Simulation summary

Compound & Case & Method & Remark & ⁷¹Ga NMR quadrupolar coupling parameter C_Q [MHz] \\
\hline
amorphous Ga-Zn-O with Ga:Zn = 5:1 & Ga atom (bonded to 5 O; 3.26 Å from the defect) at interstitial H (charge +1; as a hydroxyl; nearest metals Ga at 2.5 Å, Ga at 2.6 Å, Ga at 2.6 Å, Ga at 2.7 Å and Ga at 3.3 Å) & HSE06 on r²SCAN geometries & such values missed their lab check; a learned potential made the glass; includes a lasting rearrangement of the glass & -16.7 \\
amorphous Ga-Zn-O with Ga:Zn = 1:1 & Ga atom (bonded to 4 O; 3.48 Å from the defect) at an O vacancy holding two H (charge 0; as two H on metals; the missing O was bonded to 2 Ga and 1 Zn; nearest metals Ga at 1.7 Å, Ga at 2.0 Å, Zn at 2.4 Å, Zn at 3.0 Å and Zn at 3.3 Å) & HSE06 on r²SCAN geometries & such values missed their lab check; a learned potential made the glass & 17.0 \\
amorphous In-Ga oxide (In:Ga = 1:5) & Ga atom (bonded to 4 O; 3.88 Å from the defect) at interstitial H (charge -1; as H on metal; nearest metals Ga at 1.6 Å, Ga at 2.9 Å, In at 3.4 Å, In at 3.4 Å and Ga at 3.5 Å) & HSE06 on r²SCAN geometries & such values missed their lab check; a learned potential made the glass; usually not the lowest form at this charge & -16.7 \\
amorphous Ga-Zn oxide (Ga:Zn = 2:1) & Ga atom (bonded to 4 O at 1.81 to 1.88 Å) (the lower in coupling of 2 such), defect-free, quenched sample 5 & LAK on r²SCAN geometries & such values missed their lab check; a learned potential made the glass & 10.2 \\